Calculated properties

At the DFT (r2SCAN) level, Y₃PdIn₃Si₂ [P6̄2m, No. 189] shows a calculated E_g of 0.0 eV.